With r2SCAN meta-GGA, we obtain for ZrIBr in Cm a bulk modulus of 21 GPa. Calculations on Ba7O6 in P-3m1 with r2SCAN+rVV10 yield a bulk modulus of 54 GPa.